First-principles data

the reaction Al(CH3)3Cl* + CoCl* → Al(CH3)2Cl* + Co(CH3)Cl* on Al/Co-terminated CoAl(110); rev-vdW-DF2 (remark: this method puts whole depositions too far uphill; the program warned about an electronic state); surface reaction energy ΔE, each adsorbate in its own cell: -0.59 eV
CCCHO* + O* → CCCO* + OH* on Ru(10-15); r²SCAN+rVV10//rev-vdW-DF2 (remark: not checked against measurements); surface reaction energy ΔE, each adsorbate in its own cell: 0.34 eV